{"compound": "OH-terminated α-quartz SiO2(0001) with 9.7 OH nm⁻² as geminal silanols", "system": "O atom (bonded to O and Si of the surface) of adsorbed atomic O, adsorbed at an areal density of 0.70/nm²", "method": "PBEsol ΔSCF on r2SCAN+rVV10 geometries", "remark": "its lab check passed, but had no case like this; at best metastable, as a reacted form is lower; a bond of the surface opens; less sure, as electrons probably drifted into a level that the hole pulls down", "binding energy E_b of the oxygen 1s level with respect to the vacuum level of the surface without adsorbates (calibrated to one measured line) [eV]": 538.94, "O 1s CLS relative to the substrate component [eV]": 0.96}
{"compound": "fluorinated (001)-oriented m-HfO2 slab with 7.6 bridge-bonded F atoms per nm²", "system": "surface O atom (bonded to 4 Hf; 2.5 Å below the surface's top heavy atom; one of 8 alike)", "method": "HSE06 ΔSCF on r2SCAN+rVV10 geometries", "remark": "its lab check passed, but had no case like this; one of several forms of this termination; the surface is metastable, as it has a lower form", "oxygen 1s ionisation energy referred to the vacuum level and calibrated against one measured line [eV]": 536.91, "O 1s CLS relative to the substrate component [eV]": 0.43}
{"compound": "non-crystalline Al2O3 carrying 7.2 OH per nm² of surface", "system": "surface O atom (bonded to H and Al, and to Mo of the adsorbate; 0.5 Å below the adsorbate-free surface's top heavy atom) beside reacted Mo(NMe2)4 (turned into C8H25MoN4 (with H from the slab, on O)), adsorbed at an areal density of 0.90/nm²", "method": "PBEsol ΔSCF on r2SCAN+rVV10 geometries", "remark": "its lab check passed, but had no case like this; one small patch, and a learned potential made the glass; the surface is metastable, as it has a lower form; other products may be lower", "binding energy E_b of the oxygen 1s level with respect to the vacuum level of the surface without adsorbates (calibrated to one measured line) [eV]": 536.83, "O 1s CLS relative to the substrate component [eV]": 0.78}
{"compound": "bare Si(100), with buckled dimers (p(2×2))", "system": "O atom (bonded to C; O-C 1.18 Å) of intact adsorbed Co(CO)3(NO), coverage 0.85 per nm²", "method": "HSE06 ΔSCF on r2SCAN+rVV10 geometries", "remark": "its lab check passed, but had no case like this; less sure, as electrons probably drifted into a level that the hole pulls down", "binding energy E_b of the oxygen 1s level with respect to the vacuum level of the surface without adsorbates (calibrated to one measured line) [eV]": 536.76}